DFT results

Calculations on HfSnTe3 [Pnma, No. 62] with DFT-HSE06 yield a computed bandgap energy of 0.74 eV.
Calculations on K3Cu3As2 [R-3m, No. 166] with DFT-HSE06 yield a computed bandgap energy of 2.05 eV.
With r²SCAN+rVV10, we obtain for Ba3PbBr4F4 [P4mm, No. 99] a computed bandgap energy of 4.25 eV.
With DFT-HSE06, we obtain for C10H6Cl6CoN2 [P-4b2, No. 117] a computed bandgap energy of 3.99 eV.
Calculations on Ti3BiH [Pm-3m, No. 221] with DFT-r2SCAN yield a computed bandgap energy of 0.00 eV.
Calculations on Sr3Mn2O6 [I4/mmm] with DFT-HSE06 yield a computed bandgap energy of 2.58 eV.
With DFT-HSE06, we obtain for TlMgTiBr6 [Cc, No. 9] a computed bandgap energy of 2.53 eV.
Calculations on Mg3VN3 [Cmcm] with DFT-HSE06 yield a computed bandgap energy of 1.39 eV.
Calculations on YTh3O8 [C2/m, No. 12] with DFT-HSE06 yield a computed bandgap energy of 1.88 eV.
With DFT-HSE06, we obtain for Cs2PdAt6 [Fm-3m, No. 225] a computed bandgap energy of 0.00 eV.
With DFT-HSE06, we obtain for YScAs2 [R-3m, No. 166] a computed bandgap energy of 0.00 eV.
With DFT-HSE06, we obtain for FrLiCu2Cl4 [I222, No. 23] a computed bandgap energy of 3.94 eV.